Simulation summary

a shorted capacitor of polar (Pca21) Hf0.5Zr0.5O2 (111) between Rh(111) electrodes, 6 cation planes thick, ordered alloy, fcc Rh strained to fit the film, abrupt single-domain model, polarization counted from cubic fluorite, polarized from bottom to top, with one O vacancy just above cation plane 5 from the bottom (by its place in the cubic fluorite), on a site that is threefold in the bulk, one per 45 Å², neutral cell by LDA on r²SCAN+rVV10 geometries (remark: not checked against measurements; the defect is spread over several sites) -> E_f(vacancy) (vs. O2 at 0 K, uncorrected) 5.05 eV
MFM capacitor at V = 0 (film: Pca21 Hf0.5Zr0.5O2 (001), both electrodes: TiN (111) with Ti termination), 8 cation planes thick, ordered alloy, rock-salt TiN strained to fit the film, abrupt single-domain model, polarization counted from cubic fluorite, polarized from bottom to top, with one O vacancy between cation planes 6 and 7 from the bottom, on a site that is threefold in the bulk, one per 79 Å², neutral cell by PBEsol with a finer k-mesh on r²SCAN+rVV10 geometries (remark: not checked against measurements; the film became distorted at an interface) -> E_f(vacancy) (vs. O2 at 0 K, uncorrected) 6.03 eV
shorted FeCAP made of (001)-oriented Pca21 Hf0.5Zr0.5O2 and Mo(110) electrodes, 8 cation planes thick, ordered alloy, bcc Mo strained to fit the film, abrupt single-domain model, polarization counted from cubic fluorite, polarized from bottom to top, with one O vacancy between cation planes 3 and 4 from the bottom, on a site that is threefold in the bulk, one per 79 Å², neutral cell by r²SCAN+rVV10 (remark: not checked against measurements; the defect is spread over several sites; includes a change in the film far from the defect) -> E_f(vacancy) (vs. O2 at 0 K, uncorrected) 6.28 eV
short-circuited RuAl(110)/Hf0.5Zr0.5O2(001)/RuAl(110) capacitor with a ferroelectric Pca2_1 film, 8 cation planes thick, ordered alloy, CsCl-type RuAl strained to fit the film, abrupt single-domain model, polarization counted from cubic fluorite, polarized from bottom to top, with one O vacancy in the outermost layer at the top interface, one per 79 Å², neutral cell by LDA on r²SCAN+rVV10 geometries (remark: not checked against measurements) -> E_f(vacancy) (vs. O2 at 0 K, uncorrected) 4.09 eV